Simulation summary

tetragonal Ni₅SiBi in P4/mmm, #123; r2SCAN meta-GGA; principal EFG component Vzz at the Si site: 0.98 ×10²¹ V/m²; (Vxx − Vyy)/Vzz at the Si site: 0.00; principal EFG component Vzz at the Bi site: 4.23 ×10²¹ V/m²; (Vxx − Vyy)/Vzz at the Bi site: 0.00; modulus of the bismuth nuclear quadrupole coupling e²Qq/h: 43.2 MHz; highest-frequency Bi NQR line: 7.20 MHz
cubic V₆FeNi intermetallic in Pm-3, #200; r2SCAN meta-GGA; principal EFG component Vzz at the V site: 3.91 ×10²¹ V/m²; (Vxx − Vyy)/Vzz at the V site: 0.51; modulus of the vanadium nuclear quadrupole coupling e²Qq/h: 4.92 MHz; highest-frequency V NQR line: 1.03 MHz; principal EFG component Vzz at the Fe site: 0.00 ×10²¹ V/m²; principal EFG component Vzz at the Ni site: 0.00 ×10²¹ V/m²
tetragonal Ba₄SbPO in I4mm, #107; r2SCAN+rVV10; principal EFG component Vzz at the O site: 2.32 ×10²¹ V/m²; (Vxx − Vyy)/Vzz at the O site: 0.00; modulus of the oxygen nuclear quadrupole coupling e²Qq/h: 1.44 MHz; highest-frequency O NQR line: 0.431 MHz
cubic Mg₆Sn₂N (magnesium tin nitride) in Fm-3m, #225; r2SCAN meta-GGA; principal EFG component Vzz at the Mg site: -1.93 ×10²¹ V/m²; (Vxx − Vyy)/Vzz at the Mg site: 0.00; modulus of the magnesium nuclear quadrupole coupling e²Qq/h: 9.29 MHz; highest-frequency Mg NQR line: 2.79 MHz; principal EFG component Vzz at the Sn site: 0.00 ×10²¹ V/m²; principal EFG component Vzz at the N site: 0.00 ×10²¹ V/m²
tetragonal CaRu₂C₂ (calcium ruthenium carbide) in I4/mmm, #139; r2SCAN meta-GGA; principal EFG component Vzz at the Ca site: -2.72 ×10²¹ V/m²; (Vxx − Vyy)/Vzz at the Ca site: 0.00; modulus of the calcium nuclear quadrupole coupling e²Qq/h: 2.68 MHz; highest-frequency Ca NQR line: 0.574 MHz; principal EFG component Vzz at the Ru site: 11.8 ×10²¹ V/m²; (Vxx − Vyy)/Vzz at the Ru site: 0.00
cubic BaSrNbWO₆ in F-43m, #216; r2SCAN+U; principal EFG component Vzz at the Ba site: -0.028 ×10²¹ V/m²; (Vxx − Vyy)/Vzz at the Ba site: 0.00; modulus of the barium nuclear quadrupole coupling e²Qq/h: 0.162 MHz; highest-frequency Ba NQR line: 0.081 MHz; principal EFG component Vzz at the Sr site: -0.021 ×10²¹ V/m²; (Vxx − Vyy)/Vzz at the Sr site: 0.00
cubic ZrCo₄Sn intermetallic in F-43m, #216; r2SCAN meta-GGA; principal EFG component Vzz at the Zr site: 0.00 ×10²¹ V/m²; principal EFG component Vzz at the Co site: -5.94 ×10²¹ V/m²; (Vxx − Vyy)/Vzz at the Co site: 0.00; modulus of the cobalt nuclear quadrupole coupling e²Qq/h: 60.3 MHz; highest-frequency Co NQR line: 12.9 MHz; principal EFG component Vzz at the Sn site: 0.00 ×10²¹ V/m²
PbBe2(PO4)2 in P21/c; r2SCAN meta-GGA; principal EFG component Vzz at the Pb site: 9.27 ×10²¹ V/m²; (Vxx − Vyy)/Vzz at the Pb site: 0.80
orthorhombic FeGeOSe in Pca2₁, #29; r2SCAN+rVV10; principal EFG component Vzz at the O site: 3.02 ×10²¹ V/m²; (Vxx − Vyy)/Vzz at the O site: 0.95; modulus of the oxygen nuclear quadrupole coupling e²Qq/h: 1.87 MHz; highest-frequency O NQR line: 0.498 MHz; principal EFG component Vzz at the Se site: -14.8 ×10²¹ V/m²; (Vxx − Vyy)/Vzz at the Se site: 0.46
tetragonal CuMg₃₁O₃₂ (copper magnesium oxide) in P4/mmm, #123; r2SCAN+U; principal EFG component Vzz at the Cu site: 27.1 ×10²¹ V/m²; (Vxx − Vyy)/Vzz at the Cu site: 0.00; modulus of the copper nuclear quadrupole coupling e²Qq/h: 144 MHz; highest-frequency Cu NQR line: 72.0 MHz
tetragonal Nb₄VGa₃ intermetallic in I4/mcm, #140; r2SCAN meta-GGA; principal EFG component Vzz at the Nb site: -2.49 ×10²¹ V/m²; (Vxx − Vyy)/Vzz at the Nb site: 0.46; modulus of the niobium nuclear quadrupole coupling e²Qq/h: 19.3 MHz; highest-frequency Nb NQR line: 3.16 MHz; principal EFG component Vzz at the V site: -2.84 ×10²¹ V/m²; (Vxx − Vyy)/Vzz at the V site: 0.02
LuMo₆Se₈ Chevrel phase; r2SCAN meta-GGA; principal EFG component Vzz at the Lu site: -21.2 ×10²¹ V/m²; (Vxx − Vyy)/Vzz at the Lu site: 0.00; modulus of the lutetium nuclear quadrupole coupling e²Qq/h: 1786 MHz; highest-frequency Lu NQR line: 383 MHz; principal EFG component Vzz at the Mo site: 3.34 ×10²¹ V/m²; (Vxx − Vyy)/Vzz at the Mo site: 0.84